Computed values

We ran PBEsol on Mg4SSe2Te (Pmm2) and found that its CBM effective mass is 0.21 m0.